We ran r²SCAN on monoclinic ScAlGe₂O₇ [C2] and found that its mh* (harmonic average over directions) is 3.449 m_e, its GH is 34.60 GPa, its Young's modulus E in the Hill approximation is 96.98 GPa, its polycrystalline Poisson's ratio ν (Hill average) is 0.401 and its longitudinal sound speed in the polycrystalline material is 6.919 km/s.
When scheelite-type barium tungstate (ε_[001] = -3.6%, uniaxial) is calculated with r²SCAN, the calculated direct band gap is 5.111 eV.